rev-vdW-DF2 run on isolated Mo atom adsorbed on the basal plane of single-layer 1T-HfSe2 (remark: the same calculation in r2SCAN+rVV10 missed its lab check on barriers) finished: hopping barrier along the easiest diffusion direction = 0.987 eV
RPBE on rescaled r²SCAN geometries run on hexagonal Ti (titanium) (P63/mmc), freestanding 2.32 nm (0001) film, number of atomic layers N = 10 (remark: this method missed its lab check on elements' work functions) finished: workfunction ϕ = 3.98 eV
rev-vdW-DF2 on r²SCAN+rVV10 geometries run on CaMgSi2O6 (amorphous), reaction Si-O + HF → Si-F + H-O of one molecule with one Si-O bond, at one 1.6 Å bond picked as typical, with the attacked Si bonded to 4 O, and the leaving O to 1 Si, 1 Mg and 1 Ca at angles of 118° and 144° to the bond (remark: the same calculation in r2SCAN+rVV10 missed its lab check on reaction energies; a learned potential made the glass; other bonds change too; the search is unsure in glasses with a metal; the molecule splits at another bond first) finished: ΔE_rxn (vs. free molecule + empty glass, negative = favourable) = -0.06 eV
rev-vdW-DF2 run on SiH3 adsorbate on Co/Si-terminated CoSi(100) with a preadsorbed iPr-amd density of 1.3 nm⁻², 1.56 nm² cell, iPr-amd: N,N'-diisopropylacetamidinate (remark: this method missed its lab check on clean surfaces) finished: E_f (vs. SiH4(g), H2(g)) = -1.36 eV
hybrid DFT (HSE06) run on an O vacancy with added H near the interface of Al2O3 on GaN(0001), 1.1 Å into the amorphous Al2O3 from interface 1, the Ga face, (0001), of GaN against Al2O3 (remark: one site in one model; a metastable level; includes a wider rearrangement of the stack; its depth differs with its charge; this method missed its lab check) finished: ε(0/-1) − E_VBM, GaN = 2.92 eV
LAK on r²SCAN geometries run on amorphous In-Ga-Zn oxide (In:Ga:Zn = 5:1:6), In atom (bonded to 5 O at 2.10 to 2.29 Å), defect-free, quenched sample 6 (remark: such values missed their lab check, which had only other elements; a learned potential made the glass) finished: C_Q(¹¹⁵In) = -223 MHz
ωB97X-D3(BJ) run on gaseous Al(NH2)2Cl finished: dipole moment = 2.52 D
r²SCAN on HSE06 geometries run on HfZrO4 (HZO) (Pc), Au_Hf, polar orthorhombic phase, Hf and Zr in alternate (001) planes, charge -2, spin 1/2, about C1 symmetry, nucleus: O with 1 Hf at 2.01 Å, 1 Zr at 2.10 Å and 1 Au at 2.16 Å, 2.16 Å from the atom with the most spin finished: ¹⁷O NQCC = -4.17 MHz, Voronoi spin population of the atom = 0.119 electrons
PBEsol on HSE06 geometries run on beta-Ga2O3 (C2/m), Ca on Ga's site next to Ge on Ga's site, charge +1, spin 1/2, on the Ga site with 4 O at a mean 1.84 Å and the Ga site with 6 O at a mean 2.00 Å, about C1 symmetry, nucleus: Ga with 6 O at 1.94 to 2.09 Å, 4.4 Å from the atom with the most spin finished: nuclear quadrupole coupling constant (NQCC) of gallium-69 = 11.8 MHz, Voronoi spin population of the atom = 0.000 electrons
DD-PBE0 on r²SCAN geometries run on Ni_i in amorphous Ta3N5, total charge +2, E_F halfway between the band edges, sample mean over cells with the metal at each cell's lowest-energy site (remark: not checked against measurements; a learned potential made the glass) finished: dissolution energy with respect to a free Ni atom = -4.82 eV
binary-encounter-Bethe (BEB) theory on G0W0 levels//ωB97X-D3(BJ) run on gaseous Y(NHMe)3, name: tris(methylamido)yttrium (remark: not checked against measurements) finished: peak electron-impact total ionization cross section (TICS) = 23.4 Å², energy of the electron-impact ionisation cross-section maximum = 72 eV
ωB97M-V/SMD//B3LYP-D4 run on aqueous Si(GeH3)(OH)2-GeH3 + OH⁻ reaction (Si–Ge cleavage, SiGe cluster model), 2 additional explicit H₂O, etchant at 1 mol L⁻¹, associative reaction path (remark: this method missed its lab check) finished: Gibbs free energy of the reactant complex relative to the separated reactants at 25 °C = -24.0 kJ mol⁻¹, Gibbs free energy of the first transition state (Si-O bond formation) relative to the separated reactants at 25 °C = 27.9 kJ mol⁻¹, relative Gibbs energy of intermediate 1 (adduct, 25 °C, separated reactants = 0) = -12.4 kJ mol⁻¹, Gibbs energy of the 2nd intermediate with respect to the infinitely separated reactants at 25 °C (bond ruptured, new group attached to the centre) = -51.7 kJ mol⁻¹, Gibbs free energy change at 25 °C from the isolated reactants to the third transition state (transfer of hydrogen) = -38.1 kJ mol⁻¹, relative free energy of the product complex (PC) at 25 °C, with the sum of the isolated reactants set to zero = -121.6 kJ mol⁻¹
PBEsol ΔSCF on r²SCAN+rVV10 geometries run on bixbyite (Ia-3) Y2O3 with a hydroxylated (111) face carrying bridging OH at an areal density of 3.1 nm⁻², surface Y atom (bonded to 5 O, and to O of the adsorbate; 1.5 Å below the adsorbate-free surface's top heavy atom; one of 3 alike) beside the adsorbed product of the step OH* + MeSO3H → O3SMe* + H2O, adsorption density 0.52 nm⁻² (remark: its lab check passed, but had no case like this; its calibration, in a metal, may not carry over; the product may have lower forms; less sure for a transition metal in a compound) finished: Y 3d5/2 BE (vs. E_vac of the adsorbate-free surface, one-point calibration to experiment) = 160.05 eV
HSE06 ΔSCF on r²SCAN+rVV10 geometries run on bare GaAs(110), N atom (bonded to H and 2 C, and to Ga of the surface) of intact adsorbed HNMe2, coverage 0.74 per nm² (remark: not checked against measurements) finished: N 1s binding energy shift referenced to N bonded to H and 2 C in gaseous HNMe2 = 0.45 eV
hybrid DFT (HSE06) run on rutile SnO2 (P42/mnm), As on O's site, with the pure elements as reservoirs (remark: a lower state may be missing; not checked against measurements) finished: ΔE_f(q = +1) with the Fermi energy at the VBM = 4.75 eV, ΔE_f(q = 0) with the Fermi energy at the VBM = 7.42 eV
HSE06-D3(BJ)//r²SCAN+rVV10 run on clean (2×2)-reconstructed InN(000-1) with indium adatoms, reaction Ga(C2H5)3(g) → Ga(C2H5)2* + C2H5* (dissociative adsorption; Ga(C2H5)2 goes to the N rest atom and C2H5 to the In adatom) at an adatom and the nearest rest atom (bare In and bare N), periodic surface cell, 1.30 nm² (remark: r2SCAN+rVV10 missed its lab check on barriers; a barrierless path may exist; a lower path may exist) finished: activation barrier from the adsorbed state = 0.03 eV, E_TS relative to separated reactants = -2.77 eV, barrier for the reverse reaction = 1.08 eV
rev-vdW-DF2 run on amorphous SiO2 with 4.1 OH per nm², band of the C-C stretch of CH3 bonded to C (mixed with the C-C stretch of CH2 bonded to C and Si; one mode per cell) at the reacting site before the step O-H* + O-Si(nPr)Cl2* → (O)2Si(nPr)Cl* + HCl (earlier: Si(nPr)Cl3 binds at O-H and loses Cl as HCl), 1.5 nm² cell (remark: one small patch, and a learned potential made the glass) finished: average length of the bonds undergoing the stretching vibration = 1.528 Å
LAK on r²SCAN geometries run on low-density non-crystalline InGaZnO4 (mass density 5.24 g/cm³), O atom (bonded to 2 Ga and 1 Zn; 2.79 Å from the defect) at an O vacancy with one H 2.5 Å away (charge -1; as H on metal; the missing O was bonded to 1 In and 2 Zn; the metals nearest to the vacant site are Zn at 1.2 Å, In at 1.9 Å, Zn at 2.8 Å, Ga at 3.1 Å and Ga at 3.4 Å) (remark: such values missed their lab check; a learned potential made the glass; metals trap two of the electrons, and in HSE06 such forms are almost never as stable as charge +1; the sign means little, as η is near 1) finished: ¹⁷O NMR quadrupolar coupling parameter C_Q = 3.46 MHz
DFT (r2SCAN) run on amorphous indium gallium oxide with an atomic In:Ga ratio of 2:1, O atom (bonded to 4 In; 3.12 Å from the defect) at an O vacancy holding one H (charge +1; as H on metal; the missing O was bonded to 2 In and 1 Ga; nearest metals In at 1.9 Å, Ga at 2.0 Å, In at 2.5 Å, In at 3.4 Å and In at 3.4 Å) (remark: such values missed their lab check; a learned potential made the glass; the sign means little, as η is near 1) finished: ¹⁷O NMR quadrupolar coupling parameter C_Q = -1.75 MHz, EFG asymmetry parameter η = 0.95
DD-r²SCAN run on CdTe (cadmium telluride), Cr_Cd, μ_tot(q = 0) = 4 μB, μ_tot(q = -1) = 5 μB (remark: such values missed their lab check) finished: relaxation energy in charge state 0, from the equilibrium geometry of charge state -1 = 0.16 eV, Huang–Rhys factor on the q = 0 potential energy surface, starting from the q = -1 structure = 19, energy of the effective phonon mode at charge 0, 1D configuration coordinate for the 0/-1 transition = 7 meV, relaxation energy in charge state -1, from the equilibrium geometry of charge state 0 = 0.18 eV, Huang–Rhys factor on the q = -1 potential energy surface, starting from the q = 0 structure = 21, energy of the effective phonon mode at charge -1, 1D configuration coordinate for the 0/-1 transition = 7 meV
PBEsol ΔSCF on r²SCAN+rVV10 geometries run on clean (-111)-oriented monoclinic ZrO2 surface, surface Zr atom (bonded to 6 O, and to O of the adsorbate; 1.3 Å below the adsorbate-free surface's top heavy atom) beside intact adsorbed H2O, adsorption density 0.75 nm⁻² (remark: its lab check passed, but had no case like this; its calibration, in a metal, may not carry over; at best metastable, as a reacted form is lower; less sure for a transition metal in a compound) finished: Zr 3d5/2 BE (vs. E_vac of the adsorbate-free surface, one-point calibration to experiment) = 186.49 eV
hybrid DFT (HSE06) run on F at an interstitial site in amorphous In-Ga-Zn oxide (In:Ga:Zn = 3:1:1 at. ratio), site where it relaxes to a fluoride ion in the -1 charge state, d(F–In) = 2.24, 2.35, 2.47 Å, E_F = E_C, μ_F = ½E(F2) (remark: a learned potential made the glass; not checked against measurements; one site in one model) finished: E_form, charge state -1 = -3.02 eV
LAK on r²SCAN geometries run on amorphous gallium zinc oxide with an atomic Ga:Zn ratio of 5:1, O atom (bonded to 3 Ga; 2.79 Å from the defect) at an O vacancy holding two H (charge 0; as two H on metals; the missing O was bonded to 3 Ga; nearest metals Ga at 1.9 Å, Ga at 2.1 Å, Ga at 2.6 Å, Ga at 3.0 Å and Ga at 3.4 Å) (remark: such values missed their lab check; a learned potential made the glass) finished: ¹⁷O NMR quadrupolar coupling parameter C_Q = 4.39 MHz
r²SCAN+rVV10 run on one Br atom on free-standing graphene with a divacancy whose 4 rim atoms are replaced by O, where it lands finished: perpendicular distance to the sheet mid-plane = 2.72 Å, partial charge on Br (Bader) = -0.57 e, magnetic moment in the PAW sphere of Br = 0.00 μB, minimum interatomic distance d_min between guest bromine and the sheet's carbon = 2.61 Å, maximum atomic displacement in the sheet = 0.14 Å, net spin magnetic moment μ_s = 0.00 μB
harmonic transition-state theory on r²SCAN+rVV10//rev-vdW-DF2 run on dissociation of adsorbed H2 into 2 adsorbed H on Al-terminated Al3Ta(110) precovered with I at 6.5 atoms/nm², cell cross-section 1.4 nm^2 (remark: the same calculation in rev-vdW-DF2 missed its lab check on clean surfaces' barriers; the layer has a lower arrangement that the search missed; the layer rearranges into a higher form than its reference, and a lower one may exist; the saddle is mainly another motion than the bond's breaking) finished: log10 of the forward rate constant in s⁻¹ at 200 °C = 1.3, log10 of the forward rate constant in s⁻¹ at 300 °C = 2.8, log10 of the forward rate constant in s⁻¹ at 400 °C = 3.9, common logarithm of the reaction probability per surface collision from the gas phase at 300 °C, layer blocking not included = -9.0
DFT (r2SCAN) run on hexagonal Pd2Si (palladium silicide) (P-62m), He bound to the Si vacancy, minimum-energy site among the crystallographically distinct Si positions (remark: not checked against measurements) finished: base-10 logarithm of the number of vacancies per host atom needed to bind half of the helium atoms at 100 °C = -14.7, base-10 logarithm of the number of vacancies per host atom needed to bind half of the helium atoms at 400 °C = -8.6, base-10 logarithm of the number of vacancies per host atom needed to bind half of the helium atoms at 800 °C = -5.7
hybrid DFT (HSE06) run on O_i point defect near the interface of a-Al2O3 on a-InGaZnO4, 1.5 Å into the amorphous InGaZnO4 from interface 2, bonded to 1 In + 2 O at charge +2, bonded to 1 Al + 1 Ga + 1 In + 1 Zn at charge -2 (remark: one site in one model) finished: total spin moment in charge state 0 = 0.00 μB, d(O–O), shortest bond of the O atom, q = 0 = 1.456 Å, IAO charge on the oxygen atom (q = 0) = -0.56 e
G0W0@ωB97X-D3(BJ)//ωB97X-D3(BJ) run on gaseous GaClBr, name: bromochlorogallium (remark: not checked against measurements) finished: ionisation energy of occupied level 7, counted from the highest, degenerate levels grouped = 14.8 eV, ionisation energy of occupied level 8, counted from the highest, degenerate levels grouped = 15.4 eV, ionisation energy of occupied level 9, counted from the highest, degenerate levels grouped = 23.9 eV, ionisation energy of occupied level 10, counted from the highest, degenerate levels grouped = 24.3 eV, ionisation energy of occupied level 11, counted from the highest, degenerate levels grouped = 24.8 eV, ionisation energy of occupied level 12, counted from the highest, degenerate levels grouped = 25.1 eV
HSE06 ΔSCF on r²SCAN geometries run on amorphous In-Zn oxide (In:Zn = 2:1), In atom (with a share of the trapped electrons; neighbours O at 2.11, 2.25, 2.31 and 2.43 Å; nearest metal In at 2.78 Å; 1.88 Å from the defect) at an O vacancy (charge 0; the missing O was bonded to 3 In; nearest metals In at 1.9 Å, In at 2.0 Å, In at 2.5 Å, Zn at 3.0 Å and Zn at 3.1 Å) (remark: not checked against measurements; a learned potential made the glass) finished: In 3d core-level binding energy shift relative to the In average in the defect-free film = -0.05 eV
r²SCAN + T-matrix and Boltzmann transport run on bixbyite indium oxide (Ia-3), Na_i, charge state +1, free-carrier scattering neglected, defect concentration 1 × 10²⁰ cm⁻³ (remark: this method missed its lab check on dopants that give free carriers; the defect's scattering is probably a little low) finished: average phonon-defect relaxation rate 1/τ at 0.5 THz, force-constant change only = 0.014 ns⁻¹, average phonon-defect relaxation rate 1/τ at 1 THz, force-constant change only = 0.25 ns⁻¹, average phonon-defect relaxation rate 1/τ at 1.5 THz, force-constant change only = 1.5 ns⁻¹, average phonon-defect relaxation rate 1/τ at 2 THz, force-constant change only = 6.0 ns⁻¹, average phonon-defect relaxation rate 1/τ at 3 THz, force-constant change only = 46 ns⁻¹, average phonon-defect relaxation rate 1/τ at 4 THz, force-constant change only = 66 ns⁻¹
DFT (r2SCAN) run on a-InGaZnO (In:Ga:Zn = 1:1:4), Zn atom (bonded to 4 O; 3.79 Å from the defect) at interstitial H (charge +1; as a hydroxyl; nearest metals Zn at 2.3 Å, Ga at 2.4 Å, Zn at 2.5 Å, Ga at 2.6 Å and Zn at 3.1 Å) (remark: such values missed their lab check; a learned potential made the glass; includes a lasting rearrangement of the glass) finished: ⁶⁷Zn quadrupolar coupling constant C_Q = -19.9 MHz, EFG asymmetry parameter η = 0.78
r²SCAN+rVV10 run on β-Si3N4(0001) with 6.0 NH2 and 6.0 NH per nm², loss peak (mostly the antisymmetric N-C stretch of CH3 bonded to N) in the infrared difference spectrum (after less before, reacting groups only, field normal to the surface, 20 cm-1 line width) of the step N-Hf(NH2)(NMe2)2* + NH3 → N-Hf(NH2)2(NMe2)* + HNMe2 (earlier: Hf(NMe2)4 binds at N-H and loses NMe2 as HNMe2, then NH3 replaces the grafted group's NMe2 with NH2, releasing HNMe2), 1.5 nm² cell (remark: not checked against measurements; the product may have lower forms) finished: infrared (IR) absorption intensity lost per simulation cell, as for one line of the same height = 9.2 km/mol